Simulation summary

[HSEsol] CoGe₂ (space group #140), (101) face, 3.8 Å thick film: work function Φ = 4.84 eV
[r2SCAN] GaY₆Sb₂ (space group #189), (10-10) face, 7.1 Å thick film: work function Φ = 3.14 eV
[PBEsol] WFe₅Si₄, (110) film, roughly 8 angstroms thick, using the ordered phase's crystallographic axes, outermost iron atoms replaced by cobalt: work function Φ = 4.91 eV
[HSE06] La₂PAs (space group #166), (11-20) face, 6.4 Å thick film (remark: doubtful: this k-mesh is coarse for a metal): work function Φ = 3.43 eV
[LDA] NiZrGe (space group #62), (001) face, 10.9 Å thick film: work function Φ = 3.74 eV
[optB88-vdW] RhNiP (space group P-62m), (10-10) surface, 20.4 Å film: work function Φ = 5.04 eV
[r2SCAN] Ga₂Mg₅Ca (space group #71), (010) face, 12.6 Å thick film: work function Φ = 3.23 eV
[SCAN+rVV10] SnBe₂SiP₄ (space group #82), (100) face, 7.8 Å thick film: work function Φ = 5.09 eV
[HISS] PtCo₂, (001) film, approximately 11 Å thick, with Rh on the outermost Co sites (remark: doubtful: the cells may be in different spin or electronic states, so their differences needn't come from the stated change): work function Φ = 5.05 eV
[mBEEF] Al₅Cu₄Ni (space group #123), (101) face, 5.8 Å thick film: work function Φ = 4.38 eV
[LDA] CoCuS₂, (11-20) film, film thickness ~12 Å, plane indexed on the ordered lattice: work function Φ = 5.33 eV
[PBEsol] Pt₂SrAs₂ (space group #14), (010) face, 6.7 Å thick film: work function Φ = 3.98 eV